Simulation summary

Within DFT (PBEsol), orthorhombic Ca$_{2}$C$_{3}$ [Pnnm, #58] is found to have an atomic volume of 16.6 Å³/atom.

HfFe4Al [F-43m] (spins parallel) was studied in vdW-DF2, where its magnetic moment equals 0.88 μB per atom.

Within vdW-DF2, orthorhombic Ag$_{2}$InSbSe$_{4}$ [Ama2, #40] (remark: doubtful: it includes the strain energy of another functional's geometry) is found to have an E − E(I$\bar{4}$ ordering) of 9.164 meV atom⁻¹.

Within Hartree-Fock, triclinic BeZnSiGeAs$_{4}$ [P1, #1] (remark: doubtful: it includes the strain energy of another functional's geometry) is found to have an E − E(I$\bar{4}$ ordering) of -3.979 meV atom⁻¹.

monoclinic LaPtAu$_{2}$ [C2/c, #15] (+2.4% uniaxial strain along [100], other dimensions held) was studied in MACE-MPA-0 (machine-learned potential), where its strain energy equals 4.750 meV atom⁻¹ and its longitudinal stress in uniaxial tension (+) or compression (−) equals 2.763 GPa.

Within PBEsol+DMFT, InSnCrH6 [P-6m2] is found to have a largest lasting magnetic moment of any d shell in the paramagnetic regime of 1.285 Bohr magnetons, a largest equal-time local magnetic moment of any d shell of 2.102 Bohr magnetons and a m*/m$_{band}$ of 3.744.

triclinic WMo$_{2}$ [P$\bar{1}$, #2] (at 15 GPa) was studied in optPBE-vdW, where its atomic volume equals 15.3 Å³/atom.

tetragonal CuTlTe$_{2}$ [I$\bar{4}$2d, #122] was studied in DFT (PBEsol), where its unit-cell edge length a equals 6.233 Å, its unit-cell parameter c equals 12.53 Å, its density equals 7.136 g/cm³ and its average nearest-neighbor distance ⟨d$_{NN}$⟩ equals 2.630 Å.